Calculated properties

monoclinic fergusonite NbLuO4 | DFT-r2SCAN | bulk modulus B 162 GPa
ZnMnCl4 (P2/m) | r²SCAN+U+rVV10 | heat of formation -1.48 eV/atom